the gas-phase silylation ZrCl4 + Si2H6 → Zr(SiH3)Cl3 + SiH3Cl
functional: PW6B95-D3(BJ)//ωB97X-D3(BJ)
remark: not checked against measurements
singlet TS enthalpy relative to isolated reactants (T = 298 K): 128.1 kJ/mol

gas-phase reaction SnEt2 → SnHEt + C2H4
functional: r2SCAN-D4//PBE0-D3(BJ)
remark: not checked against measurements; the saddle lies below the separated products
ΔH‡ (298 K), one step: 66.4 kJ/mol

gas-phase reaction Ga(OEt) → Ga(OH) + C2H4
functional: r2SCAN-D4//PBE0-D3(BJ)
remark: not checked against measurements
ΔH‡ (298 K), one step: 251.4 kJ/mol

the gas-phase abstraction Rh(acac)(cod) + H → Rh(CH3C(O)CHC(CH2)O)(cod) + H2, acac: acetylacetonate, cod: 1,5-cyclooctadiene
functional: ωB97M-V//ωB97X-D3(BJ)
remark: this method missed its lab check on activation energies
activation enthalpy ΔH‡ at 298 K for the doublet pathway from isolated reactants: 29.3 kJ/mol

the gas-phase reaction MoF4 + H2 → MoHF3 + HF
functional: PBE0-D3(BJ)
remark: not checked against measurements; oxidative addition wasn't searched
enthalpy of activation, ΔH‡, at T = 298 K for a single step, with separated reactants as the zero of enthalpy: 117.4 kJ/mol
entropy of activation at 298 K and 1 bar (elementary step, from separated reactants): -109 J/(mol K)

gas-phase reaction Ru(cyclo[CHCHCHCHN])(EtCp) + Si(OH)4 → Ru(cyclo[CHCHCHCHN])(OSi(OH)3) + EtCpH, second reactant: a molecular model of a silanol, in a model with no Si-H; surface modeled: silica; EtCpH: 1-ethylcyclopentadiene
functional: ωB97M-V//ωB97X-D3(BJ)
remark: not checked against measurements; the saddle lies below the separated products
singlet TS enthalpy relative to isolated reactants (T = 298 K): 176.3 kJ/mol

gas-phase reaction PdCp(allyl) + HF → Pd(allyl)F + CpH
functional: CCSD(T)//PBE0-D3(BJ)
remark: not checked against measurements; the saddle lies below the separated products; the barrier from the reactants' complex may be much higher
enthalpy of activation, ΔH‡, at T = 298 K for a single step, with separated reactants as the zero of enthalpy: 57.6 kJ/mol

gas-phase reaction TiCl4 + H2O2 → Ti(OOH)Cl3 + HCl
functional: PBE0-D3(BJ)//ωB97X-D3(BJ)
remark: the same calculation in ωB97M-V missed its lab check on activation energies
singlet TS enthalpy relative to isolated reactants (T = 298 K): 21.9 kJ/mol

the gas-phase reaction Nb((CH3)3CN)(N(CH3)2)3 → NbH((CH3)3CN)(N(CH3)2)2 + CH3NCH2
functional: PBE0-D3(BJ)
remark: the same calculation in ωB97M-V missed its lab check on main-group barriers; the saddle lies below the separated products
enthalpy of activation at 298 K for a single step: 183.0 kJ/mol
activation entropy at 298 K and 1 bar (one step): -20 J/(mol K)

gas-phase reaction TaF4(NHtBu) → TaF4(NH2) + Me2C=CH2
functional: ωB97M-V//PBE0-D3(BJ)
remark: not checked against measurements
ΔH‡ (298 K), one step: 227.4 kJ/mol
one-step free-energy barrier, ΔG‡, at T = 298 K and p = 1 bar: 220 kJ/mol
one-step free-energy barrier, ΔG‡, at T = 500 K and p = 1 bar: 216 kJ/mol
one-step free-energy barrier, ΔG‡, at T = 700 K and p = 1 bar: 212 kJ/mol

gas-phase reaction Bi(NHtBu)3 → Bi(NH2)(NHtBu)2 + Me2C=CH2
functional: ωB97M(2)//PBE0-D3(BJ)
remark: not checked against measurements
ΔH‡ (298 K), one step: 271.1 kJ/mol

gas-phase addition reaction Ir[MeC(NMe)2](CO)2 + NH3 → IrH[MeC(NMe)2](NH2)(CO)2, Me-amd: N,N'-dimethylacetamidinate
functional: PW6B95-D3(BJ)//ωB97X-D3(BJ)
remark: the same calculation in ωB97M-V missed its lab check on activation energies
singlet TS enthalpy relative to isolated reactants (T = 298 K): 155.4 kJ/mol

the gas-phase reaction SnEt4 + HF → SnEt3F + C2H6
functional: ωB97M(2)//PBE0-D3(BJ)
remark: not checked against measurements; the barrier from the reactants' complex may be much higher
enthalpy of activation, ΔH‡, at T = 298 K for a single step, with separated reactants as the zero of enthalpy: 86.8 kJ/mol

formation of TiF3 and SiCl3F from TiF4 and SiCl3 via gas-phase abstraction
functional: PBE0-D3(BJ)//ωB97X-D3(BJ)
remark: the same calculation in ωB97M-V missed its lab check on activation energies
activation enthalpy ΔH‡ at 298 K for the doublet pathway from isolated reactants: 30.8 kJ/mol

gas-phase reaction Al(MeCp)I2 → AlHI2 + cyclo[C(CH2)CHCHCHCH]
functional: RPBE//PBE0-D3(BJ)
remark: the same calculation in ωB97M-V missed its lab check on main-group barriers; a bond opens before this saddle, over an unknown barrier
enthalpy of activation at 298 K for a single step: 173.1 kJ/mol

gas-phase reaction WCl5 + Si(OH)(CH3)(OSiH3)2 → W(OSi(CH3)(OSiH3)2)Cl4 + HCl, second reactant: a molecular model of a silanol beside a methyl; surface modeled: a low-k organosilicate
functional: r2SCAN-D4//ωB97X-D3(BJ)
remark: not checked against measurements; strong spin-orbit coupling is left out
activation enthalpy ΔH‡ at 298 K for the doublet pathway from isolated reactants: -27.0 kJ/mol

gas-phase reaction SiH2Br2 → SiHBr + HBr
functional: ωB97M(2)//ωB97M-V
remark: not checked against measurements
ΔH‡ (298 K), one step: 277.3 kJ/mol

gas-phase reaction SiMe2Cl2 + H2O → SiMeCl2(OH) + CH4
functional: r2SCAN-D4//PBE0-D3(BJ)
remark: not checked against measurements; the barrier from the reactants' complex may be much higher
enthalpy of activation, ΔH‡, at T = 298 K for a single step, with separated reactants as the zero of enthalpy: 169.6 kJ/mol

gas-phase reaction MoOCl4 + B(OH)(OSiH3)2 → MoO(OB(OSiH3)2)Cl3 + HCl, second reactant: a molecular model of boron's hydroxyl; surface modeled: silica
functional: r2SCAN-D4//ωB97X-D3(BJ)
remark: not checked against measurements
singlet TS enthalpy relative to isolated reactants (T = 298 K): 17.4 kJ/mol

formation of AlH(CH2)(CH3) and NH3 from AlH(CH3)2 and NH2 via gas-phase abstraction
functional: r2SCAN-D4//ωB97X-D3(BJ)
remark: the same calculation in ωB97M-V missed its lab check on activation energies; the saddle lies below the separated products
activation enthalpy ΔH‡ at 298 K for the doublet pathway from isolated reactants: -57.6 kJ/mol

gas-phase reaction InH2(nPr) → InH + C3H8
functional: ωB97M-V//PBE0-D3(BJ)
remark: not checked against measurements
ΔH‡ (298 K), one step: 225.8 kJ/mol
one-step free-energy barrier, ΔG‡, at T = 298 K and p = 1 bar: 228 kJ/mol
one-step free-energy barrier, ΔG‡, at T = 500 K and p = 1 bar: 230 kJ/mol
one-step free-energy barrier, ΔG‡, at T = 700 K and p = 1 bar: 231 kJ/mol

the gas-phase reaction MoCpMe(CO)3 + H2 → MoCpH(CO)3 + CH4
functional: CCSD(T)//PBE0-D3(BJ)
remark: not checked against measurements; oxidative addition wasn't searched
enthalpy of activation, ΔH‡, at T = 298 K for a single step, with separated reactants as the zero of enthalpy: 201.8 kJ/mol

the gas-phase reaction SiH3(NsBu2) + H2O → SiH3(OH) + HNsBu2
functional: ωB97M(2)//PBE0-D3(BJ)
remark: not checked against measurements; the barrier from the reactants' complex may be much higher
enthalpy of activation, ΔH‡, at T = 298 K for a single step, with separated reactants as the zero of enthalpy: 70.8 kJ/mol

gas-phase reaction Bi(NiPr2)3 → Bi(NHiPr)(NiPr2)2 + propene
functional: r2SCAN-D4//PBE0-D3(BJ)
remark: not checked against measurements
ΔH‡ (298 K), one step: 221.3 kJ/mol